DFT-r2SCAN gives Dy2Rh6B (Fm-3m) (remark: 4f moments left out) a magnetic moment per atom of 0.00 μB per atom.
DFT-r2SCAN gives Ti6As2O (C2/m) a magnetic moment per atom of 0.00 μB per atom.
r2SCAN+rVV10 predicts that TiSb3C8N8H20F24 (P1) (remark: the magnetic order is undecided) has a magnetic moment per atom of 0.02 μB per atom.
DFT-r2SCAN gives SrAl2Sb2O7 (R32) a magnetic moment per atom of 0.00 μB per atom.
r2SCAN+rVV10 predicts that KGaTe2 (Fdd2) has a magnetic moment per atom of 0.00 μB per atom.
r2SCAN+rVV10 predicts that Sc2Te3 (scandium(III) telluride) (R-3m) has a magnetic moment per atom of 0.00 μB per atom.
DFT-r2SCAN predicts that Pd5SnSe2 (I4/mmm) has a magnetic moment per atom of 0.00 μB per atom.
PBE0 predicts that cubic pyrochlore scandium pyrogermanate has a magnetic moment per atom of 0.00 μB per atom.
DFT-r2SCAN gives ZrS (zirconium monosulfide) (P4/nmm) a magnetic moment per atom of 0.00 μB per atom.
r2SCAN+rVV10 predicts that LaNiSn (Pnma) has a magnetic moment per atom of 0.00 μB per atom.
DFT-r2SCAN predicts that paraelectric LiNbO3 (R-3c) has a magnetic moment per atom of 0.00 μB per atom.
DFT-r2SCAN predicts that SrNi2P4 (Fddd) has a magnetic moment per atom of 0.00 μB per atom.
DFT-r2SCAN gives SrCr10O15 (Cmce) a magnetic moment per atom of 0.00 μB per atom.
DFT-HSE06 predicts that Li2SiOS2 (Cmc2_1) has a magnetic moment per atom of 0.00 μB per atom.
DFT-r2SCAN gives Ca4MgCu (F-43m) a magnetic moment per atom of 0.00 μB per atom.
r2SCAN+rVV10 predicts that Sc4GeSe3 (Pm-3m) has a magnetic moment per atom of 0.00 μB per atom.